crystal & symmetry & expt. & functional & result \\
\hline
Zr$_{4}$AlC$_{2}$S & P$\bar{6}$m2 & - & r2SCAN & shear modulus 110 GPa; Young's modulus 264 GPa; Poisson ratio 0.20; density 5.65 g/cm³; hydrostatic bulk modulus 147 GPa; universal anisotropy index 0.02 \\
SiH3Te & P-1 & - & HSE06 & calculated least direct gap 0.55 eV; calculated band gap with spin-orbit coupling 0.52 eV; calculated least direct gap with spin-orbit coupling 0.54 eV \\
Y$_{2}$CBr$_{2}$ & P$\bar{3}$m1 & - & r²SCAN+rVV10 shifted to the HSE06 gap & calculated onset above band gap 0.10 eV; onset of direct absorption at 10 per μm 1.70 eV; direct absorption at 589 nm 19 per μm; efficiency of an ideal solar cell 0.5 μm thick by direct absorption 27.6 % \\
Rh$_{3}$Pd$_{2}$B$_{2}$ & C2/m & - & r2SCAN & bulk modulus 217 GPa \\
NiTi(PO$_{4}$)$_{2}$ & P2$_{1}$/m & - & r²SCAN+U & electron mass (along a) 9.2 m_e; electron mass (along b) 11 m_e; electron mass (normal to the ab plane) 30 m_e \\
NiPd$_{4}$ZnGa$_{2}$ & P4/mmm & - & r2SCAN & plasma frequency 5.57 eV; rms Fermi velocity 6.30 ×10⁵ m/s; resistivity times mean free path 10.5 ×10⁻¹⁶ Ω m²; lowest plasma frequency 4.56 eV; highest plasma frequency 6.01 eV; resistivity times mean free path along best axis 8.86 ×10⁻¹⁶ Ω m² \\
PbCdIn$_{2}$Br$_{6}$ & P4mm & - & r²SCAN+rVV10 & energy above hull 105 meV/atom; cohesive energy 2.69 eV/atom; density 4.69 g/cm³; formation energy with spin-orbit coupling -0.794 eV/atom \\
hexagonal GdSi$_{2}$ & - & GdSi2 (tetragonal, I41/amd): density = 6.19 g/cm³ & r2SCAN & shear modulus 37.7 GPa; Young's modulus 99.1 GPa; Poisson ratio 0.31; density 6.12 g/cm³; hydrostatic bulk modulus 87.9 GPa; universal anisotropy index 2.3 \\
NaNp$_{2}$F$_{9}$ & Pnma & - & r²SCAN shifted to the HSE06 gap & onset of direct absorption at 1 per μm 3.85 eV; calculated onset above band gap 0.12 eV; onset of direct absorption at 10 per μm 4.19 eV; direct absorption at 589 nm 0.00 per μm; efficiency of an ideal solar cell 0.5 μm thick by direct absorption 0.2 % \\
TiV$_{2}$C$_{2}$ & R$\bar{3}$m & - & r2SCAN & resistivity times mean free path along worst axis 21.3 ×10⁻¹⁶ Ω m² \\
C$_{10}$H$_{16}$O & P2$_{1}$ & - & r²SCAN+rVV10 & energy above hull 94 meV/atom; cohesive energy 4.54 eV/atom; density 1.22 g/cm³ \\
BaCuTiSe$_{3}$ & Cmcm & - & r2SCAN & other spins edge below the valence band top 0.27 eV; other spins edge above the conduction band bottom 0.52 eV \\